Calculations on a surface Ru atom (bonded to H, 6 Al and 4 Ru, and to C of the adsorbate; 0.1 Å above the adsorbate-free surface's top heavy atom; one of 2 alike) beside intact adsorbed MgCp2 on clean RuAl(110) slab (at a coverage of 1.00/nm²) with RPBE ΔSCF on r2SCAN+rVV10 geometries (remark: its lab check passed, but had no case like this; partly dissociated, with a bond stretched by over 18%; at best metastable, as a reacted form is lower) yield a ruthenium 3d5/2 core-electron binding energy shift (ΔCEBE) from the same level in the substrate of 0.02 eV.